Relaxed structures from a DFT study of Sn at the Σ3 (111)[1-10] symmetric tilt grain boundary (coherent twin) in fcc Rh

They can include metastable forms and reference structures, such as a clean host or a free molecule. Learned potentials proposed many of the starting structures, and made any amorphous part.

A bicrystal and its third vector (Rh143Sn), relaxed in r2SCAN:
144
Lattice="8.0623 4.6548 0 -8.0623 4.6548 0 0.0001 0 26.3626" pbc="T T T"
Rh -0.674 1.164 0.001
Rh 2.013 1.164 0.001
Rh -4.705 3.491 0.001
Rh -2.018 3.491 0.001
Rh 0.669 3.491 0.001
Rh 3.357 3.491 0.001
Rh 6.044 3.491 -0.002
Rh -3.362 5.819 -0.002
Rh -0.674 5.819 -0.002
Rh 2.013 5.819 0.001
Rh 4.7 5.818 0.001
Rh 0.669 8.146 0.001
Rh 0.671 0.388 2.199
Rh -3.361 2.714 2.199
Rh -0.675 2.714 2.199
Rh 2.013 2.717 2.199
Rh 4.702 2.715 2.198
Rh -4.707 5.042 2.202
Rh -2.018 5.044 2.198
Rh 0.671 5.042 2.202
Rh 3.356 5.043 2.199
Rh 6.045 5.045 2.202
Rh -0.675 7.37 2.198
Rh 2.014 7.371 2.199
Rh -2.017 1.942 4.391
Rh 0.67 1.94 4.386
Rh 3.357 1.939 4.382
Rh -6.05 4.266 4.391
Rh -3.362 4.267 4.382
Rh -0.673 4.267 4.382
Rh 2.016 4.266 4.391
Rh 4.701 4.268 4.382
Rh 7.388 4.268 4.382
Rh -2.017 6.595 4.386
Rh 0.671 6.594 4.382
Rh 3.358 6.595 4.386
Rh -0.672 1.159 6.587
Rh 2.017 1.168 6.587
Rh -4.699 3.492 6.587
Rh -2.017 3.478 6.566
Rh 0.665 3.492 6.587
Rh 3.346 3.498 6.566
Rh 6.045 3.492 6.579
Rh -3.361 5.818 6.579
Rh -0.673 5.819 6.579
Rh 2.011 5.823 6.587
Rh 4.7 5.814 6.587
Rh 0.682 8.153 6.566
Rh 4.682 2.727 8.749
Rh -2.017 5.019 8.749
Rh -0.653 7.382 8.749
Rh 0.676 0.39 8.785
Rh -3.359 2.709 8.785
Rh -0.674 2.709 8.785
Rh 2.01 2.72 8.785
Rh -4.702 5.044 8.79
Rh 0.668 5.044 8.79
Rh 3.352 5.045 8.785
Rh 6.046 5.04 8.79
Rh 2.019 7.374 8.785
Rh -2.017 1.94 10.984
Rh 0.671 1.94 10.981
Rh 3.327 1.94 10.981
Rh -3.376 4.24 10.981
Rh -0.658 4.24 10.981
Rh -6.048 4.267 10.984
Rh 2.015 4.267 10.984
Rh 4.686 4.294 10.981
Rh 7.405 4.294 10.981
Sn -2.017 6.594 10.995
Rh 0.702 6.595 10.981
Rh 3.358 6.594 10.981
Rh -0.672 1.166 13.192
Rh 2.012 1.164 13.192
Rh -4.706 3.489 13.192
Rh -2.017 3.492 13.191
Rh 0.672 3.489 13.192
Rh 3.359 3.491 13.191
Rh 6.046 3.523 13.227
Rh -3.388 5.803 13.227
Rh -0.645 5.803 13.227
Rh 2.017 5.818 13.192
Rh 4.701 5.821 13.192
Rh 0.67 8.145 13.191
Rh -2.017 1.939 15.397
Rh 0.671 1.939 15.397
Rh 3.354 1.943 15.404
Rh -6.048 4.267 15.397
Rh -3.359 4.261 15.404
Rh -0.674 4.261 15.405
Rh 2.014 4.267 15.397
Rh 4.696 4.268 15.405
Rh -2.017 6.594 15.393
Rh 0.675 6.598 15.405
Rh 3.358 6.594 15.397
Rh -0.668 8.923 15.405
Rh 0.671 0.388 17.585
Rh -3.361 2.715 17.585
Rh -0.673 2.715 17.585
Rh 2.013 2.715 17.585
Rh 4.702 2.715 17.585
Rh -4.705 5.042 17.587
Rh -2.017 5.043 17.585
Rh 0.671 5.042 17.587
Rh 3.357 5.043 17.585
Rh 6.045 5.043 17.587
Rh -0.673 7.37 17.585
Rh 2.015 7.37 17.585
Rh -0.673 1.163 19.782
Rh 2.014 1.164 19.782
Rh -4.704 3.491 19.782
Rh -2.017 3.49 19.782
Rh 0.67 3.491 19.782
Rh 3.357 3.491 19.782
Rh 6.045 3.491 19.781
Rh -3.361 5.819 19.781
Rh -0.674 5.819 19.781
Rh 2.014 5.819 19.782
Rh 4.701 5.818 19.782
Rh 0.671 8.146 19.782
Rh -2.018 1.94 21.977
Rh 0.67 1.939 21.976
Rh 3.357 1.94 21.978
Rh -6.049 4.267 21.977
Rh -3.361 4.267 21.978
Rh -0.675 4.267 21.978
Rh 2.014 4.267 21.977
Rh 4.701 4.266 21.978
Rh 7.389 4.266 21.978
Rh -2.018 6.594 21.976
Rh 0.669 6.595 21.978
Rh 3.357 6.594 21.976
Rh 0.669 0.388 24.164
Rh -3.362 2.716 24.164
Rh -0.674 2.716 24.164
Rh 2.013 2.715 24.164
Rh 4.701 2.715 24.163
Rh -4.705 5.043 24.163
Rh -2.018 5.044 24.163
Rh 0.669 5.043 24.163
Rh 3.357 5.043 24.164
Rh 6.044 5.042 24.163
Rh -0.675 7.37 24.163
Rh 2.013 7.37 24.164

A bicrystal and its third vector (Rh59Sn), relaxed in r2SCAN:
60
Lattice="4.0312 2.3274 -0.0001 -5.3749 4.6548 0.0001 -0.0006 -0.0003 26.4296" pbc="T T T"
Rh 0.672 0.388 2.196
Rh -0.67 2.716 2.192
Rh 2.018 2.716 2.195
Rh -2.014 5.045 2.195
Rh 0.673 5.044 2.192
Rh -2.016 1.943 4.382
Rh 0.672 1.94 4.375
Rh 3.358 1.939 4.386
Rh -3.359 4.267 4.375
Rh -0.669 4.265 4.382
Rh -0.668 1.164 6.579
Rh 2.026 1.17 6.565
Rh -2.02 3.479 6.568
Rh 0.659 3.493 6.568
Rh -0.67 5.822 6.579
Rh 0.689 0.398 8.758
Rh -0.676 2.71 8.789
Rh 1.996 2.728 8.757
Rh -2.014 5.02 8.757
Rh 0.665 5.042 8.789
Sn 3.358 1.939 11.022
Rh -2.041 1.981 11.007
Rh 0.661 1.957 11.004
Rh -3.35 4.249 11.003
Rh -0.648 4.224 11.007
Rh -2.019 3.495 13.239
Rh 0.673 3.487 13.239
Rh 1.988 1.148 13.266
Rh -0.675 1.195 13.27
Rh -0.647 5.8 13.27
Rh 3.36 1.94 15.443
Rh -2.022 1.94 15.46
Rh 0.675 1.944 15.466
Rh -3.354 4.268 15.466
Rh -0.675 4.262 15.46
Rh 0.671 0.388 17.642
Rh -0.672 2.716 17.645
Rh 2.016 2.715 17.641
Rh -2.016 5.044 17.641
Rh 0.671 5.043 17.645
Rh -0.672 1.163 19.841
Rh 2.015 1.164 19.838
Rh -2.017 3.491 19.839
Rh 0.671 3.491 19.839
Rh -0.673 5.819 19.841
Rh -2.014 1.94 22.036
Rh 0.673 1.941 22.037
Rh 3.359 1.94 22.037
Rh -3.358 4.268 22.037
Rh -0.671 4.269 22.036
Rh 0.673 0.389 24.224
Rh -0.67 2.718 24.222
Rh 2.017 2.716 24.223
Rh -2.015 5.044 24.223
Rh 0.674 5.044 24.222
Rh -0.67 1.165 26.425
Rh 2.017 1.165 26.419
Rh -2.014 3.493 26.423
Rh 0.673 3.492 26.423
Rh -0.67 5.82 26.424

A bicrystal and its third vector (Rh35Sn), relaxed in r2SCAN:
36
Lattice="4.0312 2.3274 0 -4.0312 2.3274 0 0 0 26.4812" pbc="T T T"
Rh -3.357 2.715 2.189
Rh -0.678 2.715 2.189
Rh 2.014 2.722 2.189
Rh -2.017 1.941 4.394
Rh 0.67 1.941 4.365
Rh 3.357 1.941 4.365
Rh -0.677 1.167 6.565
Rh -2.017 3.489 6.565
Rh 0.673 3.495 6.564
Rh 0.655 0.399 8.766
Rh -0.658 2.726 8.766
Rh 2.014 2.699 8.766
Rh 0.67 1.941 11.018
Rh 3.358 1.941 11.018
Sn -2.017 1.941 11.055
Rh -0.64 1.147 13.306
Rh 2.014 1.204 13.306
Rh 0.637 3.474 13.306
Rh -2.017 1.942 15.486
Rh 0.67 1.942 15.519
Rh 3.358 1.941 15.519
Rh 0.671 0.389 17.693
Rh -0.675 2.716 17.693
Rh 2.014 2.719 17.693
Rh -0.673 1.166 19.889
Rh 2.014 1.166 19.889
Rh 0.67 3.493 19.889
Rh -2.017 1.942 22.083
Rh 0.67 1.942 22.086
Rh 3.357 1.942 22.086
Rh 0.67 0.39 24.271
Rh -0.674 2.718 24.271
Rh 2.014 2.718 24.271
Rh -0.673 1.166 26.471
Rh 2.014 1.167 26.471
Rh 0.67 3.493 26.471
